Computed values

## Pb6Sn2Te3S5 in Cm
PBEsol results
remark: doubtful: the cell and its end members may not have kept one structure
ΔE_mix vs. R-3m Pb3SnS4 and R-3m Pb3SnTe4: 48.50 meV per atom